{"compound": "trigonal platinum nickel germanide (Pt₅Ni₂Ge₄)", "space_group": "P3m1, #156", "method": "MACE-MPA-0 (machine-learned potential)", "V/N [Å³/atom]": 15.7}
{"compound": "tetragonal intermetallic TaRu₈", "space_group": "I4/mmm, #139", "system": "+1% uniaxial deformation along [001]", "method": "DFT (PBEsol)", "V/N [Å³/atom]": 13.9}
{"compound": "rhombohedral scandium aluminum oxide (ScAlO₃)", "space_group": "R3̄, #148", "measured": "ScAlO3 (perovskite, Pnma): shear modulus = 140 GPa (isotropic aggregate value)", "method": "DFT (PBEsol)", "hole conductivity effective mass (directional harmonic mean) [m_e]": 1.067, "Hill-averaged shear modulus GH [GPa]": 101.8, "Hill Young's modulus EH [GPa]": 253.5, "single-crystal elastic constant C11 [GPa]": 393.2, "single-crystal elastic constant C12 [GPa]": 165.1}
{"compound": "monoclinic magnesium tungsten nitride (Mg₃WN₄)", "space_group": "C2/m, #12", "system": "under biaxial strain of +1% in the (001) plane", "method": "HSE06 hybrid DFT", "a-axis lattice constant [Å]": 9.004, "b-axis lattice constant [Å]": 7.193, "unit-cell edge length c [Å]": 6.020, "density [g/cm^3]": 5.328, "avg. NN distance rNN [Å]": 1.954, "shortest W–neighbor distance in the first coordination shell [Å]": 1.858}
{"compound": "Mo3Ga2", "space_group": "P4/mbm", "method": "SOGGA11", "E_f [eV/atom]": 0.14}
{"compound": "triclinic C₁₂H₂₄N₂S₂", "space_group": "P1̄, #2", "system": "3 GPa", "method": "GW (G0W0 from r²SCAN)", "calculated minimum direct band gap [eV]": 4.198}
{"compound": "orthorhombic O₂Te", "space_group": "Ima2, #46", "system": "under +3% shear between [001] and [100]", "method": "r2SCAN meta-GGA", "avg. NN distance rNN [Å]": 1.883, "shortest O–neighbor distance in the first coordination shell [Å]": 1.857, "d_max from O to its first coordination shell [Å]": 2.134}
{"compound": "tetragonal intermetallic NbIrCuAl", "space_group": "P4₂/mmc, #131", "method": "PET-OMat-S (machine-learned potential)", "E_f [eV/atom]": -0.36}
{"compound": "tetragonal AgAlGeO₄", "space_group": "I4̄, #82", "system": "under biaxial strain of +2.4% in the (001) plane", "method": "r2SCAN meta-GGA", "calculated minimum direct band gap [eV]": 1.378}
{"compound": "tetragonal intermetallic Mg₄Pd₃In", "space_group": "P4/mmm, #123", "system": "-2.4% uniaxial deformation along [001]", "method": "rSCAN", "N(E) within ~0.2 eV of EF [states/eV per atom]": 0.323}
{"compound": "orthorhombic manganese aluminum germanide (MnAl₂Ge)", "space_group": "Cmcm, #63", "system": "↑↓↑↓ spin stacking of (001) planes", "method": "r2SCAN meta-GGA", "net spin moment [μ_B/atom]": 0.00}
{"compound": "trigonal CGe₅Si₁₀", "space_group": "P3m1, #156", "system": "+2% biaxial strain in (0001), no Poisson relaxation", "method": "r2SCAN meta-GGA", "avg. NN distance rNN [Å]": 2.324, "shortest Si–neighbor distance in the first coordination shell [Å]": 1.930, "d_max from Si to its first coordination shell [Å]": 2.434}
{"compound": "tetragonal intermetallic Sc₂PdRh", "space_group": "P4/mmm, #123", "method": "r2SCAN meta-GGA", "E_f [eV/atom]": -1.01}
{"compound": "MgTiCl6", "space_group": "R-3", "method": "SevenNet-l3i5 (machine-learned potential)", "V/N [Å³/atom]": 23.6}
{"compound": "SnVS4", "space_group": "P-3m1", "method": "DFT-LDA", "V/N [Å³/atom]": 18.8}
{"compound": "V2CAs2", "space_group": "R-3m", "system": "+1.5% biaxial strain in the (0001) plane, other dimensions held", "method": "N12", "remark": "doubtful: the average over energy may be far from the value at the Fermi level itself, and can even change the other way", "N(E) within ~0.2 eV of EF [states/eV per atom]": 0.641}
{"compound": "tetragonal barium hafnium selenide (Ba₄Hf₃Se₁₀)", "space_group": "I4/mmm, #139", "method": "DFT (PBEsol)", "calculated minimum direct band gap [eV]": 0.487}
{"compound": "rhombohedral magnesium gallium nitride (Mg₂GaN)", "space_group": "R3̄m, #166", "method": "DFT (PBEsol)", "N(E) within ~0.2 eV of EF [states/eV per atom]": 0.274, "mean Fermi velocity ⟨vF⟩ [10⁵ m/s]": 5.932, "Hill-averaged shear modulus GH [GPa]": 34.00, "Hill Young's modulus EH [GPa]": 87.02, "single-crystal elastic constant C11 [GPa]": 168.2, "single-crystal elastic constant C12 [GPa]": 46.74}
{"compound": "tetragonal strontium titanium ruthenium oxide (Sr₂TiRuO₆)", "space_group": "I4/mmm, #139", "method": "mBEEF", "net spin moment [μ_B/atom]": 0.20}
{"compound": "tetragonal intermetallic W₆PtAl", "space_group": "P4/mmm, #123", "method": "DFT (PBEsol)", "N(E) within ~0.2 eV of EF [states/eV per atom]": 0.539}
{"compound": "cubic chromium tungsten silicide (Cr₆WSi)", "space_group": "Pm3̄, #200", "method": "BEEF-vdW", "N(E) within ~0.2 eV of EF [states/eV per atom]": 1.011}
{"compound": "rhombohedral InMg₂O₆Sb", "space_group": "R3, #146", "system": "+1% uniaxial deformation along [0001]", "method": "DFT (PBEsol)", "V/N [Å³/atom]": 11.3}
{"compound": "monoclinic Ag₂Ba₂InS₂Se₄Y", "space_group": "C2/m, #12", "system": "+1.5% uniaxial deformation along [100]", "method": "r2SCAN meta-GGA", "hole conductivity effective mass (directional harmonic mean) [m_e]": 0.521, "strain energy [meV per atom]": 1.011, "σ_uniaxial (tensile > 0) [GPa]": 0.837}
{"compound": "HgCd4Te5", "space_group": "R3m", "method": "Stillinger-Weber (force field)", "Hill-averaged shear modulus GH [GPa]": 18.73, "Hill Young's modulus EH [GPa]": 49.00, "single-crystal elastic constant C11 [GPa]": 69.74, "single-crystal elastic constant C12 [GPa]": 30.23, "single-crystal elastic constant C13 [GPa]": 27.73, "single-crystal elastic constant C33 [GPa]": 72.14}
{"compound": "monoclinic C₃H₂F₆O₄S₂", "space_group": "P2₁, #4", "system": "1 GPa", "method": "PBEsol+D3(BJ)", "calculated minimum direct band gap [eV]": 5.571}
{"compound": "tetragonal intermetallic Sc₂ZrPd", "space_group": "P4/mmm, #123", "system": "under biaxial strain of -1% in the (001) plane", "method": "LAK", "remark": "doubtful: the average over energy may be far from the value at the Fermi level itself, and can even change the other way", "N(E) within ~0.2 eV of EF [states/eV per atom]": 1.048}
{"compound": "tetragonal intermetallic Sc₂Ni₉Ga", "space_group": "P4/mmm, #123", "system": "under biaxial strain of +2.4% in the (001) plane", "method": "MACE-MPA-0 (machine-learned potential)", "strain energy [meV per atom]": 7.781, "mean in-plane normal stress in the tension-positive convention [GPa]": 3.997}
{"compound": "tetragonal intermetallic Ba₂In₇Sn", "space_group": "P4̄m2, #115", "system": "-1% uniaxial deformation along [110]", "method": "DFT (PBEsol)", "remark": "doubtful", "N(E) within ~0.2 eV of EF [states/eV per atom]": 0.286}
{"compound": "monoclinic Al₃B₃N₅Sb", "space_group": "Cm, #8", "method": "r²SCAN+rVV10", "calculated band gap Eg [eV]": 0.00}
{"compound": "monoclinic cesium tin hydride (CsSnH)", "space_group": "P2₁/m, #11", "method": "vdW-DF", "V/N [Å³/atom]": 36.7}
{"compound": "trigonal intermetallic Ag₂Cu₇", "space_group": "P3̄1m, #162", "method": "DFT (PBEsol)", "lowest Γ-point phonon frequency excluding acoustic modes (imaginary reported as negative) [cm⁻¹]": 78.54}
{"compound": "orthorhombic barium chromium oxide (BaCr₂O₅)", "space_group": "Pmmn, #59", "system": "under uniaxial strain of +4.5% in the [001] direction, other dimensions fixed", "method": "r2SCAN meta-GGA", "remark": "doubtful: the result may have an error that comes from the set-up or the analysis", "largest on-site spin moment [μB]": 1.607}